First-principles data

With r2SCAN-D4//ωB97X-D3(BJ), we obtain for the gas-phase formation of NbHI4 and Al(CH3)2I from NbI5 and AlH(CH3)2 via ligand exchange (remark: not checked against measurements) an enthalpy of reaction at 298 K of -77.7 kJ mol⁻¹. Calculations on the reaction O-H* + MoCl5 → O-MoCl4* + HCl at a full inhibitor layer of (dimethylamino)trimethylsilane (bound by SiMe3(NMe2) + H* → SiC3H9* + C2H7N; 2.8 per nm²), less one molecule per cell, on Cu2O(100) slab with 5.6 bridge-bonded OH per nm² (native Cu oxide model) (surface cell area 1.43 nm², p = 10 Pa) with transition-state theory on r2SCAN+rVV10 (remark: not checked against measurements; with estimated vibrations) yield an Arrhenius activation energy of the reaction from the adsorbed state at 400 °C of 1.12 eV, a log10 of the prefactor of the reaction from the adsorbed state in s⁻¹ at 400 °C of 12.9, a log10 of the first-order rate constant for reaction of the adsorbed species, in s⁻¹, at 400 °C of 4.5, a lg(k_rev/s⁻¹), T = 400 °C of 10.4 and a log10 of the probability of reaction per gas-surface collision at 400 °C of 0.0. With PBE0-D3(BJ)//ωB97X-D3(BJ), we obtain for the gas-phase dissociative electron attachment e⁻ + Ir(acac)(C2H4) → Ir(acac)⁻ + C2H4 (acac: acetylacetonato) (remark: not checked against measurements; a ground state's spin is unsure) a thermochemical threshold at 0 K of 1.93 eV. Calculations on the reaction GeH4(g) → GeH3* + H* (dissociative adsorption; GeH3 goes to the Ge atom and H to the Si atom) at two neighbouring rebonded atoms at a step's foot (bare Si and bare Ge) on Si(001)-(2×1):H surface with SB steps of the rebonded type, bare only at the reaction site (lateral cell area of 4.73 nm²) with transition-state theory on r2SCAN+rVV10 (remark: this method missed its lab check on barriers) yield a log₁₀ of the rate of crossing the barrier from the gas, per free site, in s⁻¹, at p = 1 Torr and T = 400 °C of 4.4, a log₁₀ of the rate of crossing the barrier from the gas, per free site, in s⁻¹, at p = 1 Torr and T = 600 °C of 4.1, a log₁₀ of the rate of crossing the barrier from the gas, per free site, in s⁻¹, at p = 1 Torr and T = 800 °C of 4.0, a log₁₀ of the rate of crossing the barrier from the gas, per free site, in s⁻¹, at p = 1 Torr and T = 1000 °C of 3.9, a log10 k (s⁻¹) for barrier crossing from the adsorbed state, 400 °C of 11.5 and a log10 k (s⁻¹) for barrier crossing from the adsorbed state, 600 °C of 11.6. Calculations on an interstitial Cl atom in CuAu-ordered AlGaAs2 (P-4m2, no. 115) (ordered alloy, chemical potentials referenced to the elemental phases) with HSE06 (remark: a lower state may be missing; not checked against measurements) yield a midgap formation energy of 1.83 eV, a defect charge state q (E_F at midgap) of 1 e, an E_f(q = +1, E_F = E_VBM) of 0.91 eV and an E_f(q = -1, E_F = E_VBM) of 2.83 eV. Calculations on a (301) slab of Pt2Si (I4/mmm, no. 139) (outer planes as cut: Si/Pt/Pt/Si at depths of 0.0/0.3/1.0/1.3 Å, axes: 4.0 × 4.0 × 6.0 Å) with RPBE//rev-vdW-DF2 (remark: not checked against measurements) yield a WF of 4.9 eV. When Pt2Si (I4/mmm) is measured, the work function is 5.6 eV (approximate mid-value of reported values). With ωB97M-V//ωB97X-D3(BJ), we obtain for the abstraction reaction GeCl2 + SiH3 → GeCl + SiH3Cl in the gas phase an enthalpy of reaction at 298 K of -56.0 kJ mol⁻¹, a Gibbs free energy of reaction at 100 °C and 1 bar of -50.1 kJ mol⁻¹, a Gibbs free energy of reaction at 200 °C and 1 bar of -48.4 kJ mol⁻¹, a Gibbs free energy of reaction at 300 °C and 1 bar of -46.7 kJ mol⁻¹ and a Gibbs free energy of reaction at 400 °C and 1 bar of -44.9 kJ mol⁻¹. Calculations on breakdown of SiHCH2CHCH2 already adsorbed on Ni/Si-terminated NiSi(111) into CH2CHCH2* and SiH* with harmonic transition-state theory on r2SCAN+rVV10//rev-vdW-DF2 (remark: the same calculation in rev-vdW-DF2 missed its lab check on barriers; the surface itself rearranges) yield a log10 k_f(200 °C) in s⁻¹ of 3.6, a log10 k_f(300 °C) in s⁻¹ of 5.4 and a log10 k_f(400 °C) in s⁻¹ of 6.7. With rev-vdW-DF2, we obtain for the band of the bend of CH bonded to three C (mixed with the motion of the slab's own bonds; 10 modes per cell) at the reacting site before the step C-H* + MoO2Cl2 → C-MoO2Cl* + HCl on diamond(111), with one H on each top C atom (0.9 nm² cell) (remark: not checked against measurements) an I_IR per cell (E ⊥ surface) of 0.0 km/mol. With r²SCAN, we obtain for the tetragonal polymorph of Hf0.5Zr0.5O2 (P42/nmc) (-3% biaxial strain relative to the polar phase's (111) plane, lowest-energy orientation for this phase, one Hf16Zr16O64 SQS cell) (remark: not checked against measurements; the tetragonal cell is distorted, and is tetragonal only on average) a mean high-frequency relative permittivity of 4.64. With r²SCAN, we obtain for the 13 O atoms (those within 4 Å of the defect) at an O vacancy holding one H (charge +1; as H on metal; the missing O was bonded to 1 Ga and 3 Zn; nearest metals Ga at 1.9 Å, Zn at 2.1 Å, Zn at 2.7 Å, Zn at 3.3 Å and Zn at 3.4 Å) in amorphous InGaZnO4 of low density (5.53 g/cm³) (remark: not checked against measurements; a learned potential made the glass; without the cell's charged background, about 0.2 eV higher per unit of positive charge) an initial-state contribution to the mean oxygen 1s binding-energy shift from the same atoms in the absence of the defect of 0.05 eV. With ωB97M-V/SMD//B3LYP-D4, we obtain for the aqueous cleavage of the Ge-Ge bond of GeH2(GeH3)-GeH3 (a cluster model of germanium) by HF with HCl (3 further explicit waters, etchant at 1 mol/L, its parts already together, direct path with no adduct) (remark: this method missed its lab check; ωB97M-V's barriers for Ge and SiGe are far above those from measured etch rates) a ΔE‡_elec(gas) contribution to ΔG‡ (25 °C) of 102.8 kJ mol⁻¹, an implicit solvation term in ΔG‡ (25 °C) of 15.4 kJ mol⁻¹, a zero-point vibrational energy (ZPVE) contribution to the Gibbs energy of activation at 25 °C of -4.7 kJ mol⁻¹, a thermal correction to ΔH‡ at 25 °C (ZPE not included) of 5.4 kJ mol⁻¹ and an entropy correction (-TΔS) to the Gibbs activation energy at 25 °C of 43.8 kJ mol⁻¹.